{"compound": "NbCr2Mn3Ru6", "space_group": "C2/m, monoclinic", "method": "DFT-PBEsol", "volumetric mass density [g/cm^3]": 10.06, "mean nearest-neighbour (NN) spacing [Å]": 2.551, "unit cell dimension a [Å]": 8.468, "lattice parameter b [Å]": 5.963, "unit-cell edge length c [Å]": 6.671, "angle between the a and c axes of the conventional cell [°]": 108.4}
{"compound": "Nb6Ta3Mo2Ti", "space_group": "Immm, orthorhombic", "method": "DFT-r2SCAN", "volumetric mass density [g/cm^3]": 10.62, "mean nearest-neighbour (NN) spacing [Å]": 2.807, "unit cell dimension a [Å]": 4.607, "lattice parameter b [Å]": 6.546, "unit-cell edge length c [Å]": 13.90, "mean bond length at the Mo site for 8-fold coordination [Å]": 2.812}